Task: estimate the PBEsol result for the band of the rock of CH3 bonded to N (mixed with the C-C stretch of CH bonded to two C and Hf; the 2nd highest in wavenumber of 3 such; 3 modes per cell) at the reacting site after the step O-H* + HfCp(NMe2)3 → O-Hf(C5H5)(NMe2)2* + HNMe2 on OH-terminated α-cristobalite SiO2(101) with 4.9 single Si-OH groups per nm² (A_cell = 1.6 nm²) (remark: such values missed their lab check in r2SCAN+rVV10; the product may have lower forms).
Answer: intensity-weighted mean harmonic frequency 1092 cm⁻¹

Task: estimate the r2SCAN+rVV10 result for the band of the wag of SiH2 bonded to two Si (one mode per cell) at the reacting site after the step Si2H6(g) → Si2H5* + H* (at two bonded surface atoms (bare Si and bare Si)) on otherwise H-passivated (110) surface of Si (A_cell = 1.3 nm²) (remark: the product may have lower forms).
Answer: band position (harmonic approximation) 726 cm⁻¹ and harmonic band position after H → D exchange 555 cm⁻¹